Calculated properties

Compound  Symmetry  Case  Functional  Remark  Result  experiment
rhombohedral CaY2Cu2Al7  No. 166  Cd_Al center (6-fold site), on 1 of 28 sublattice sites  DFT (LDA)  doubtful: it includes the strain energy of another functional's geometry  substitution energy 0.48 eV  -
orthorhombic TiRuSi  No. 62  Sb_Si center, 25% Sb-doped  r2SCAN+D3(BJ)-ATM  -  density of states within about 0.4 eV of the Fermi level 0.527 states/eV per atom  -
Ta2AlC MAX phase  No. 194  -  DFT (r2SCAN)  -  lattice constant a 3.076 Å; lattice constant c 13.93 Å; density 11.67 g/cm³; mean distance to the nearest neighbour 2.344 Å; shortest distance between two atoms 2.176 Å  a = 3.07, c = 13.8 Å (MAX phase), density = 11.82 g/cm³
Y8CN3  R-3m  Ta substituting for Y (next to 3 N), 1 in 32  AM05  doubtful: it includes the strain energy of another functional's geometry  substitution energy 1.41 eV  -
trigonal TiTaW  No. 156  -  DFT (PBEsol)  without LO-TO splitting  highest zone-center phonon 209 cm-1  -
NbV7Pd  Imm2  -  WC  doubtful: it includes the strain energy of another functional's geometry  energy of mixing from Nb8Pd and V8Pd in the I4/mmm structure 15.78 meV/atom  -
vacancy-ordered double perovskite cesium zirconium chloride  -  (111) facet, 12.0 Å thick film  HSEsol  -  electron affinity 2.69 eV  -
trigonal Ni2AuSe3  No. 164  -  hybrid DFT (HSE06)  -  density of states within about 0.4 eV of the Fermi level 0.172 states/eV per atom  -
CdMn2Br6  C2/m  -  rev-vdW-DF2  doubtful  electron effective mass 1.78 m_e  -
cobalt dioxide  -  Ru_Co center in a sheet, on 1 of 12 sublattice sites  hybrid DFT (HSE06)  doubtful: it includes the strain energy of another functional's geometry  substitution energy -0.01 eV  -
rhombohedral Zn2In2O5  No. 160  (11-20) facet, 3.4 Å thick film  hybrid DFT (HSE06)  -  mean distance to the nearest neighbour 1.970 Å; distance between the film's outermost nuclei 2.119 Å; shortest distance between two atoms 1.888 Å  -
trigonal HfTiN  No. 156  (11-20) facet, 12.4 Å thick film  HSEsol  -  computed band gap 0.00 eV  -
hexagonal Na3Sr3P2Sb  No. 189  -  hybrid DFT (HSE06)  -  formation energy -0.88 eV/atom  -
cubic Na2MnH6  No. 225  -  DFT (PBEsol)  -  density 1.852 g/cm³; mean distance to the nearest neighbour 1.844 Å; lattice constant a 7.266 Å; mean distance from Na to its 12 nearest neighbours 2.575 Å  -
Sc8P3S4O  R-3m  I substituting for S (site 1 of 2), 1 in 8  DFT (r2SCAN)  -  lattice constant a 7.336 Å; lattice constant c 18.25 Å; mean distance from the doped site to its 6 nearest neighbours 2.995 Å; change in volume per atom 2.286 %  -
CaGa2O4  Fd-3m  neutral Ca vacancy, 28-atom cell  DFT (PBEsol)  -  net spin moment of the cell 2 μB; largest spin moment on one atom 0.437 μB  -
monoclinic CdBe2Se2S  No. 9  -  DSH  -  computed band gap 3.91 eV  -
antifluorite rubidium oxide  No. 225  (110) facet, 19.0 Å thick film  r2SCAN+SOC  -  ionization potential 2.17 eV  -
cubic Fe7InN2  No. 225  C_N center, on 1 of 8 sublattice sites  DFT (r2SCAN)  -  substitution energy 0.68 eV  -
SrCuCo2F8  Cmmm  (010) surface, 3.6 Å film  r2SCAN+rVV10  doubtful: the run may have ended in a false, metastable or unconverged electronic or spin state  work function 5.26 eV  -
tetragonal SrNbNO2  No. 108  (100) facet, 8.3 Å thick film  DFT (PBEsol)  -  ionization potential 4.85 eV  -
monoclinic YScO4  No. 8  -  WC  doubtful: it includes the strain energy of another functional's geometry  formation energy -3.00 eV/atom  -
ε-ditungsten carbide  -  -  BEEF-vdW  doubtful: it includes the strain energy of another functional's geometry  formation energy -0.02 eV/atom  W2C (P-3m1): formation enthalpy = -26.4 kJ/mol (298 K)
monoclinic SrMg2I6  No. 12  2D sheet, 2L  HSE06+D3  -  cleavage energy 0.12 J/m2  -
Fe3Co5  P4mm  Cr substituting for Fe (site 1 of 3), 1 in 12  DFT (r2SCAN)  -  substitution energy 0.97 eV  -
orthorhombic V5Co  No. 65  v_V^{0} center (next to 4 Co and 4 V), calculated in a cell of 36 atoms  DFT (r2SCAN)  -  mean outward shift of the defect site's first shell of neighbours 0.014 Å; largest shift of a host atom 0.097 Å  -
K2NbCl2Br4  C2/m  -  DFT (PBEsol)  -  density of states within about 0.2 eV of the Fermi level 1.006 states/eV per atom  -
hexagonal CoWP2  No. 194  (11-20) facet, 6.5 Å thick film  DFT (LDA)  doubtful  density of states within about 0.2 eV of the Fermi level 0.742 states/eV per atom  -
Ir2PbGe  Pmc21  -  PET-OMAD-S (machine-learned potential)  -  elastic Debye temperature 225.5 K  -
rhombohedral AgIn4SbSe8  No. 160  V_Se^{0} center (next to 3 In and 1 Sb), calculated in a cell of 28 atoms  hybrid DFT (HSE06)  -  density of states within about 0.4 eV of the Fermi level 0.017 states/eV per atom  -
HfTiV2O8  -  thin film exposing the (100) face, thickness: approx. 10 Å, indexing: ordered cell, substitution: Se for outermost O  hybrid DFT (HSE06)  -  computed band gap 0.00 eV  -
monoclinic In5GaSb6  No. 5  (100) facet, 6.8 Å thick film  hybrid DFT (HSE06)  -  computed band gap 0.77 eV  -